Within PBE+D3, a Cd atom occupying a Ga lattice site (site 4 of 4) in ordered GaSe₀.₅S₀.₅ (P3m1) (1 in 16) (remark: doubtful) is found to have a total spin moment per cell of 0.000 μ_B and a maximum site-projected spin moment of 0.000 μ_B.
Within PBEsol, a neutral vacant Na site in NaLiTa₂O₆ (R3) (40-atom cell) is found to have a total spin moment per cell of 0.999 μ_B and a maximum site-projected spin moment of 0.056 μ_B.
An Al atom occupying a Ge lattice site (site 1 of 2) in ordered Ge₁.₅Si₁.₅N₄ (C2) (1 in 6) was studied in PBEsol (remark: doubtful), where its total spin moment per cell equals 0.399 μ_B and its maximum site-projected spin moment equals 0.074 μ_B.
Within PBE, Ga substituting for Mg in MgSn2O3 (P21/m) (1 in 4) is found to have a total spin moment per cell of 1 μ_B and a maximum site-projected spin moment of 0.277 μ_B.
A Bi atom occupying a Se lattice site (site 1 of 3) in ordered CdS₀.₂₅Se₀.₇₅ (Cm) (1 in 12) was studied in PBE (remark: doubtful: the moment doesn't fit the electron count, so bands are partly filled on this k-mesh), where its total spin moment per cell equals 0.590 μ_B and its maximum site-projected spin moment equals 0.171 μ_B.
Ta substituting for W in WMoSe4 (P-6m2) (1 in 4) was studied in PBE+D3(BJ) (remark: doubtful), where its total spin moment per cell equals 0.003 μ_B and its maximum site-projected spin moment equals 0.000 μ_B.
Within PBEsol, a Bi atom occupying a Mo lattice site (site 1 of 2) in VMo₂NbO₈ (Pmmm) (25% Bi) (remark: doubtful) is found to have a total spin moment per cell of 5.31 μ_B and a maximum site-projected spin moment of 1.371 μ_B.
A Ge atom occupying an Al lattice site in wurtzite aluminium arsenide (P6₃mc) (1 in 18) was studied in HSE06 (remark: doubtful), where its total spin moment per cell equals 1 μ_B.
Within r2SCAN, a neutral native Ti interstitial in TiSnSe₄ (P3m1) (24-atom cell) (remark: doubtful: the moment doesn't fit the electron count, so bands are partly filled on this k-mesh) is found to have a total spin moment per cell of 3.265 μ_B and a maximum site-projected spin moment of 0.798 μ_B.
A neutral vacant C site in carborundum (R3m) (under -1% of biaxial strain in the (111) plane, 54-atom cell) was studied in PBEsol (remark: doubtful: the moment doesn't fit the electron count, so bands are partly filled on this k-mesh), where its total spin moment per cell equals 1.788 μ_B and its maximum site-projected spin moment equals 0.144 μ_B.
Within PBE, a neutral vacant In site in InGaO₃ (R32) (40-atom cell) is found to have a total spin moment per cell of 3 μ_B and a maximum site-projected spin moment of 0.499 μ_B.
Within PBE, a Ga atom occupying a Si lattice site in α-quartz silicon(IV) oxide (1 in 9) is found to have a total spin moment per cell of 1 μ_B and a maximum site-projected spin moment of 0.154 μ_B.